Simulation summary

rev-vdW-DF2 run on 2L MoS₂ (parallel, AbA/AbA), with +1% biaxial strain applied, stacking notation starts at the bottom, capitals mark anions (remark: not checked against measurements; sensitive to the choice of valence shells) finished: ΔE_tot w.r.t. AbA BcB stacking = 74.19 meV per unit cell, vertical distance between the nearest atomic planes of adjacent layers = 3.629 Å
HSE06 run on monoclinic ZrO₂, Oᵢ, charge +1, spin 1/2, about C1 symmetry, nucleus: Zr with 8 O at 2.05 to 2.79 Å, 2.79 Å from the atom with the most spin (remark: this charge is never the stable one; the isotropic part is numerically unsure by about 3 MHz; the isotropic part lacks core polarization) finished: isotropic component of the ⁹¹Zr hyperfine tensor = -4.29 MHz
r²SCAN+rVV10 run on (Ca, H) co-doped rutile TiO₂ (1 Ti-site Ca and 2 interstitial H in 16 f.u.), most stable of the configurations tested, unstressed P1 structure, axes as in ideal rutile with a ≤ b (remark: not checked against measurements; the rutile cell can't hold a distortion that may lower it) finished: lattice parameter a = 4.567 Å, length of lattice vector b = 4.695 Å, lattice constant c = 2.993 Å, volume per formula unit = 32.08 Å3, maximum deviation from 90° of the angles between lattice vectors = 1.4 degrees
r2SCAN run on Zn and Hf co-doped wurtzite AlN (8.33% and 8.33% of cation sites, respectively), σ = 0, single SQS configuration, Al₄₀Zn₄Hf₄N₄₈ (remark: not checked against measurements) finished: lattice parameter a = 3.166 Å, c = 5.016 Å
PBEsol run on (0001) face of beta-Si₃N₄ carrying 6.0 NH₂ sites and 6.0 NH sites per nm², band of the bend of NH bonded to two Si (the lower in wavenumber of 2 such; one mode per cell) at the reacting site after the step N-H* + SiH2I2 → N-SiH2I* + HI, slab model with a cell area of 1.5 nm² (remark: not checked against measurements; the product may have lower forms) finished: infrared band strength per cell for out-of-plane polarisation = 14 km/mol
r2SCAN run on amorphous InGaZnO₄, 12 non-hydroxyl O atoms (those within 4 Å of the defect) at interstitial H (charge +1; as a hydroxyl; nearest metals Zn at 2.2 Å, Ga at 2.4 Å, In at 2.7 Å, Ga at 2.8 Å and In at 2.9 Å) (remark: not checked against measurements; a learned potential made the glass; without the cell's charged background, about 0.2 eV higher per unit of positive charge) finished: average initial-state O 1s BE shift vs. the same atoms in the defect-free cell = 0.10 eV
transition-state theory on r²SCAN+rVV10 run on non-crystalline Ta₂O₅ with 4.7 surface OH groups per square nanometer, reaction C5H7O2* + H2 → Hacac + H* at a full inhibitor layer of acetylacetone (enol) (bound by Hacac + OH* → C5H7O2* + H2O; 3.1 per nm²), in-plane cell area 1.27 nm², pressure of the gas 10 Pa (remark: this method missed its lab check on layers' densities and losses; one patch of a glass that a learned potential made; the loss may only thin the layer; the slab has a lower form) finished: log₁₀ of the net reaction rate per surface site (s⁻¹) at 150 °C, side reactions ignored = -17.3, log₁₀ of the net reaction rate per surface site (s⁻¹) at 250 °C, side reactions ignored = -12.3, log₁₀ of the net reaction rate per surface site (s⁻¹) at 350 °C, side reactions ignored = -8.9, log₁₀ of the net reaction rate per surface site (s⁻¹) at 450 °C, side reactions ignored = -6.5
transition-state theory on HSE06//r²SCAN+rVV10 with r²SCAN+rVV10's prefactor run on H_1 on clean GaN(101̄0) (remark: the same calculation in r2SCAN+rVV10 missed its lab check on barriers) finished: surface-diffusion hop rate per path, second-lowest-barrier direction, 25 °C = 2.8e-30 s⁻¹, surface-diffusion hop rate per path, second-lowest-barrier direction, 100 °C = 1.2e-21 s⁻¹, surface-diffusion hop rate per path, second-lowest-barrier direction, 250 °C = 8.4e-12 s⁻¹, surface-diffusion hop rate per path, second-lowest-barrier direction, 400 °C = 2.6e-06 s⁻¹
scalar-relativistic PBE0 run on single gas-phase pair of neutral F and In atoms, lowest state found, referenced to the free atoms (remark: not checked against measurements) finished: interaction energy at a separation of 0.5 Å = 883.2 eV, interaction energy at a separation of 0.6 Å = 492.5 eV, interaction energy at a separation of 0.7 Å = 289.0 eV, interaction energy at a separation of 0.8 Å = 176.5 eV, interaction energy at a separation of 0.9 Å = 111.1 eV, interaction energy at a separation of 1 Å = 70.55 eV
r²SCAN+rVV10 run on substrate-free Hf₀.₅Zr₀.₅O₂ film 2 cation layers thick, cut parallel to the (010) plane of the non-polar Pbcn crystal, hkl relative to a 4.9 Å × 5.7 Å × 5.2 Å cell, alternating Hf and Zr cation planes, unpassivated (remark: not checked against measurements; it may have no barrier to the lower form; only metastable; the k-mesh can miss a band edge) finished: depth of the valence band maximum below the higher of the two surface vacuum levels = 5.35 eV, ionization energy (IE) on the side with the lower vacuum energy = 5.07 eV, E_vac − E_CBM at the surface with the higher vacuum level = 1.66 eV, electron affinity (EA) on the lower-vacuum-level side = 1.38 eV, theoretical energy band gap (counting any surface states) = 3.69 eV
ωB97M-V/SMD//B3LYP-D4 with 12 explicit outer waters plus a DLPNO-CCSD(T) correction found without them run on [Sb(C₂O₄)(OH)(H₂O)] = [Sb(C₂O₄)(OH)₂]⁻ + H⁺ in aqueous solution, ligand, in any protonation state: oxalate (remark: the same calculation in ωB97M-V/SMD missed its lab check; the method's mean absolute error on like measurements is 1.9 log units) finished: acid dissociation exponent at 25 °C = 3.9
PBEsol on HSE06 geometries run on HfO₂/SiO₂/strained-Si₀.₇₅Ge₀.₂₅(001) stack (Si in-plane lattice parameter), Si dangling bond (backed by two Si and one Ge) (charge 0; spin moment 1 μB; 0.5 Å into the Si0.75Ge0.25 from the Si0.75Ge0.25/SiO2 interface at the channel's upper face; nearest its centre are Si at 0.0 Å, Si at 2.3 Å and Ge at 2.4 Å) in a stack (remark: atoms' shifts narrowly missed their lab check; one small model of the interface; the alloy is an ordered stand-in) finished: defect-induced initial-state O 1s CLS of a single atom at 4.3 Å from the centre of the defect = -0.01 eV